Task: estimate the r²SCAN+U result for FeAmTeO6 (P-31c).
Answer: electron occupation of the 3d subshell per iron atom 5.6, iron 3d band centre (filled states only, valence band top at zero) -6.86 eV, electron occupation of the 6d subshell per americium atom 1.0, americium 6d band centre (filled states only, valence band top at zero) -4.67 eV, electron occupation of the 5f subshell per americium atom 6.2 and americium 5f band centre (filled states only, valence band top at zero) -0.67 eV

Task: estimate the r²SCAN+U result for FeSb(P2O7)2 (Pna21).
Answer: electron occupation of the 3p subshell per phosphorus atom 1.1, phosphorus 3p band centre (filled states only, valence band top at zero) -5.55 eV, electron occupation of the 2p subshell per oxygen atom 5.1 and oxygen 2p band centre (filled states only, valence band top at zero) -3.02 eV

Task: estimate the r2SCAN result for La6AgIn3 (P21/m).
Answer: electron occupation of the 5s subshell per indium atom 1.2, mean energy of the filled indium 5s states measured from the Fermi level -5.34 eV, electron occupation of the 5p subshell per indium atom 2.0 and mean energy of the filled indium 5p states measured from the Fermi level -1.44 eV

Task: estimate the r²SCAN+U+rVV10 result for Fr3Co2Cl8 (R-3m).
Answer: electron occupation of the 3d subshell per cobalt atom 7.1, mean energy of the filled cobalt 3d states measured from the Fermi level -3.74 eV, electron occupation of the 3p subshell per chlorine atom 5.6 and mean energy of the filled chlorine 3p states measured from the Fermi level -1.83 eV

Q: What does r²SCAN+rVV10 give for Ba4Hf3S10 (I4/mmm)?
A: The electron occupation of the 5p subshell per barium atom is 6.0, the barium 5p band centre (filled states only, valence band top at zero) is -12.57 eV, the electron occupation of the 5d subshell per hafnium atom is 2.8, the electron occupation of the 3p subshell per sulfur atom is 5.0 and the sulfur 3p band centre (filled states only, valence band top at zero) is -2.24 eV.

Task: estimate the r2SCAN result for Y3RhIr2InSn2 (Amm2).
Answer: electron occupation of the 4d subshell per yttrium atom 2.1, mean energy of the filled yttrium 4d states measured from the Fermi level -2.56 eV, electron occupation of the 4d subshell per rhodium atom 8.5, mean energy of the filled rhodium 4d states measured from the Fermi level -2.44 eV, electron occupation of the 5d subshell per iridium atom 8.2 and mean energy of the filled iridium 5d states measured from the Fermi level -2.36 eV

Task: estimate the r2SCAN result for LaBi5O9 (Cm).
Answer: electron occupation of the 5d subshell per lanthanum atom 1.1, lanthanum 5d band centre (filled states only, valence band top at zero) -3.21 eV, electron occupation of the 4f subshell per lanthanum atom 0.2, lanthanum 4f band centre (filled states only, valence band top at zero) -2.06 eV, electron occupation of the 6s subshell per bismuth atom 1.7 and bismuth 6s band centre (filled states only, valence band top at zero) -8.71 eV

Q: What does r²SCAN+rVV10 give for C10H16Cl4N6Pd (P-1)?
A: The electron occupation of the 1s subshell per hydrogen atom is 0.5, the hydrogen 1s band centre (filled states only, valence band top at zero) is -7.12 eV, the electron occupation of the 3p subshell per chlorine atom is 5.5 and the chlorine 3p band centre (filled states only, valence band top at zero) is -2.67 eV.

Q: What does r2SCAN give for Pd7Cu2Au3 (Fmmm)?
A: The electron occupation of the 4d subshell per palladium atom is 9.4, the mean energy of the filled palladium 4d states measured from the Fermi level is -2.28 eV, the electron occupation of the 3d subshell per copper atom is 9.8, the mean energy of the filled copper 3d states measured from the Fermi level is -1.96 eV, the electron occupation of the 5d subshell per gold atom is 9.7 and the mean energy of the filled gold 5d states measured from the Fermi level is -4.14 eV.

Q: What does r²SCAN+rVV10 give for Cd2SiTe4 (I-42m)?
A: The electron occupation of the 4d subshell per cadmium atom is 10, the cadmium 4d band centre (filled states only, valence band top at zero) is -8.26 eV, the electron occupation of the 3p subshell per silicon atom is 2.5, the electron occupation of the 5s subshell per tellurium atom is 1.8, the tellurium 5s band centre (filled states only, valence band top at zero) is -10.63 eV and the electron occupation of the 5p subshell per tellurium atom is 4.6.

Task: estimate the r²SCAN+rVV10 result for VSbSe4 (C2/m).
Answer: electron occupation of the 3d subshell per vanadium atom 3.6, vanadium 3d band centre (filled states only, valence band top at zero) -1.77 eV, electron occupation of the 5s subshell per antimony atom 1.6, antimony 5s band centre (filled states only, valence band top at zero) -9.77 eV, electron occupation of the 5p subshell per antimony atom 2.6 and electron occupation of the 4p subshell per selenium atom 4.5

Q: What does r2SCAN give for V5Mn (C2/m)?
A: The electron occupation of the 3d subshell per vanadium atom is 4.0, the mean energy of the filled vanadium 3d states measured from the Fermi level is -1.49 eV, the electron occupation of the 3d subshell per manganese atom is 5.9 and the mean energy of the filled manganese 3d states measured from the Fermi level is -1.85 eV.

Task: estimate the r2SCAN result for HfTiCuZn (F-43m).
Answer: electron occupation of the 5d subshell per hafnium atom 3.5, mean energy of the filled hafnium 5d states measured from the Fermi level -2.10 eV, electron occupation of the 3d subshell per titanium atom 3.0, mean energy of the filled titanium 3d states measured from the Fermi level -1.47 eV, electron occupation of the 3d subshell per copper atom 9.6 and mean energy of the filled copper 3d states measured from the Fermi level -3.33 eV

Q: What does r2SCAN give for Sr2MgSn6 (P-3m1)?
A: The electron occupation of the 5s subshell per tin atom is 1.6, the mean energy of the filled tin 5s states measured from the Fermi level is -7.21 eV, the electron occupation of the 5p subshell per tin atom is 3.0 and the mean energy of the filled tin 5p states measured from the Fermi level is -2.82 eV.

Task: estimate the r²SCAN+rVV10 result for CsRbPdS2 (Imm2).
Answer: electron occupation of the 5p subshell per cesium atom 5.9, cesium 5p band centre (filled states only, valence band top at zero) -8.66 eV, electron occupation of the 4p subshell per rubidium atom 6.0, rubidium 4p band centre (filled states only, valence band top at zero) -11.49 eV, electron occupation of the 4d subshell per palladium atom 9.0 and palladium 4d band centre (filled states only, valence band top at zero) -2.49 eV

Task: estimate the r²SCAN+U result for LaMgCrSnO6 (Pc).
Answer: electron occupation of the 5d subshell per lanthanum atom 1.2, lanthanum 5d band centre (filled states only, valence band top at zero) -3.56 eV, electron occupation of the 4f subshell per lanthanum atom 0.2, lanthanum 4f band centre (filled states only, valence band top at zero) -2.57 eV, electron occupation of the 3d subshell per chromium atom 4.1 and chromium 3d band centre (filled states only, valence band top at zero) -2.20 eV